{"formula": "ilmenite-type ZnSnO3", "case": "Be_{Sn} defect, 1 of 8 replaced", "xc": "MS0", "net spin magnetisation per cell [μ_B]": 2, "maximum local spin moment [μ_B]": 0.335}
{"formula": "Al4Ti3O12", "sg": "R-3", "xc": "mBJ", "theoretical band gap [eV]": 3.60}
{"formula": "Ca3In4O9", "sg": "R32", "xc": "r²SCAN", "E_form [eV per atom]": -2.30}
{"formula": "CuAl5", "case": "(110)-oriented film, approximately 9 Å thick, {111} in cubic notation, with indium replacing the outermost aluminum", "xc": "GGA-PBEsol", "work function [eV]": 4.03}